crystal & space group & case & theory & remark & electron affinity [eV] \\
\hline
PtSe$_2$Br$_2$ & - & neutral point defect Vac$_{\mathrm{Se}}$ in a sheet, supercell of 20 atoms & HSE06 hybrid DFT & doubtful & 6.09 \\
tolovkite (IrSbS) & - & (001) surface plane, 6.0 Å thick layer & r²SCAN+rVV10 & - & 4.54 \\
Ga$_2$S$_3$ & Cmc2$_1$ & 2D sheet, 1-layer-thick film & HISS & - & 4.27 \\
Cs$_2$NiH$_4$ (100) surface & I4/mmm & 15.2 Å thick layer & HSEsol & - & 1.59 \\
Al$_2$BP$_3$ (100) surface & Imm2 & 5.4 Å thick layer & DFT (PBEsol) & - & 5.25 \\
RuPS & P21/c & (100) surface, 10.7 Å film & DFT (PBEsol) & - & 4.79 \\
Sc4GaN5 & Immm & (001) surface, 7.8 Å film & optPBE-vdW & - & 3.09 \\
KMnSbI6 & P312 & (11-20) surface, 11.3 Å film & HISS & - & 3.85 \\
FrPbCO$_3$F (11$\bar{2}$0) surface & P$\bar{6}$m2 & 5.4 Å thick layer & HSE06 hybrid DFT & - & 1.20 \\
SnZnSeTe & P6$_3$mc & 2D sheet, 1-layer-thick film & sX-LDA & doubtful & 4.92 \\
ZnB2C8N8 & - & sheet & GAM & - & 4.33 \\
BaO & - & (10-10) film, about 8 Å thick, with Ca for the outermost Ba & r2SCAN meta-GGA & - & 1.75 \\
CaHfS3 & Pnma & (100) surface, 10.4 Å film & r2SCAN meta-GGA & - & 4.22 \\
CdInPSe (11$\bar{2}$0) surface & R3m & 10.5 Å thick layer & HSE06 hybrid DFT & - & 4.01 \\
MgGa2GeO6 & C2/c & (100) surface, 8.3 Å film & HSEsol & - & 4.24 \\
MgLa$_2$SnO$_6$ (11$\bar{2}$0) surface & R$\bar{3}$ & 8.5 Å thick layer & DFT (PBEsol) & - & 3.32 \\